DFT results

| formula | functional | remark | result |
|---|---|---|---|
| orthorhombic ZrPtGe(101) deposited on α-GaGeTe(0001) | r²SCAN+rVV10 with HSE06 band edges | this method failed a lab check: a barrier's change between two metals on one substrate | n-SBH 0.32 eV; p-SBH 0.49 eV |
| fcc Ag(111) deposited on cubic Mg2Sn(111) | r²SCAN+rVV10 with HSE06 band edges | this method failed a lab check: a barrier's change between two metals on one substrate | n-SBH 0.05 eV; p-SBH -0.01 eV |
| orthorhombic SrSn(010) deposited on rhombohedral InSe(0001) | r²SCAN+rVV10 with HSE06 band edges | this method failed a lab check: a barrier's change between two metals on one substrate | n-SBH -0.53 eV; p-SBH 1.65 eV |
| NbB in contact with 4H-SiC(000-1) | r²SCAN with HSE06 band edges | this method failed its lab check | n-SBH 1.49 eV; p-SBH 1.65 eV |
| Ca(111)/α-cristobalite-structured SiO2(001) interface | r²SCAN+rVV10 with HSE06 band edges | - | n-SBH 1.71 eV |
| β-W(110) deposited on c-BN(110) | r²SCAN+rVV10 with HSE06 band edges | this method failed a lab check: a barrier's change between two metals on one substrate | n-SBH 3.03 eV; p-SBH 2.76 eV |
| hexagonal ZrNi3(0001) deposited on monoclinic HfSe3(001) | r²SCAN+rVV10 with HSE06 band edges | this method failed a lab check: a barrier's change between two metals on one substrate | n-SBH 0.00 eV; p-SBH 0.83 eV |
| Sc5Si3 in contact with Si(111), with O segregated at the interface | r²SCAN with HSE06 band edges | this method failed its lab check | n-SBH 0.28 eV; p-SBH 0.84 eV |